First-principles data

## HfTi2C2N (I4mm), (110) surface, 4.4 Å film
MS-PBEl results
remark: doubtful: it includes the strain energy of another functional's geometry
γ_surf: 1.60 J m-2

## (11-20) rhombohedral AgGaTe2 surface (R3m), thickness t = 6.7 Å
PET-MAD-S 1.6 (machine-learned potential) results
γ_surf: 0.20 J m-2

## Mg3IrCu (Cmcm), (001) surface, 8.9 Å film
PET-OMat-S (machine-learned potential) results
γ_surf: 1.04 J m-2

## (001) orthorhombic VCr3 surface (Cmcm), thickness t = 6.0 Å
PET-OMat-S (machine-learned potential) results
γ_surf: 3.11 J m-2

## MgHgS2 (Cm), (010) surface, 10.3 Å film
MACE-MPA-0 (machine-learned potential) results
γ_surf: 0.33 J m-2

## (100) tetragonal Pb3Sn2S4Se surface (I4mm), thickness t = 4.2 Å
hybrid DFT (HSE06) results
γ_surf: 0.11 J m-2

## AcBr2I (Cmcm), (010) surface, 12.2 Å film
hybrid DFT (HSE06) results
γ_surf: 0.03 J m-2

## (100) tetragonal Cs2SbOF5 surface (I4mm), thickness t = 9.5 Å
DFT (r2SCAN) results
γ_surf: 0.14 J m-2

## (110) monoclinic Au3Ag2In2 surface (C2/m), thickness t = 7.6 Å
SOGGA results
remark: doubtful: it includes the strain energy of another functional's geometry
γ_surf: 1.10 J m-2

## (100) tetragonal Nb2Co2In surface (P4/mbm), thickness t = 7.0 Å
r2SCAN+rVV10 results
γ_surf: 2.56 J m-2

## (11-20) rhombohedral BaPdZn2 surface (R3m), thickness t = 8.8 Å
MACE-MPA-0 (machine-learned potential) results
γ_surf: 0.66 J m-2

## (11-20) trigonal RbKCd2As2 surface (P-3m1), thickness t = 11.3 Å
mBEEF results
remark: doubtful: it includes the strain energy of another functional's geometry
γ_surf: 0.41 J m-2

## (110) tetragonal WCrB2 surface (I4_1md), thickness t = 6.4 Å
hybrid DFT (HSE06) results
remark: doubtful: it includes the strain energy of another functional's geometry
γ_surf: 2.89 J m-2

## (100) orthorhombic Co3B surface (Pnma), thickness t = 5.1 Å
hybrid DFT (HSE06) results
remark: doubtful: it includes the strain energy of another functional's geometry
γ_surf: 2.09 J m-2

## (100) tetragonal Ag2InGaTe4 surface (I-42m), thickness t = 6.3 Å
WC results
remark: doubtful: it includes the strain energy of another functional's geometry
γ_surf: 0.46 J m-2

## (100) orthorhombic NbWMo4 surface (Cmm2), thickness t = 7.9 Å
mBEEF results
remark: doubtful: it includes the strain energy of another functional's geometry
γ_surf: 3.32 J m-2